Computed values

| formula | symmetry | case | functional | DOS within ~0.4 eV of E_F [states/eV per atom] |
|---|---|---|---|---|
| A15 niobium-tin | Pm-3n | Sr at the Nb position, 1/24 substitution | HSEsol | 0.726 |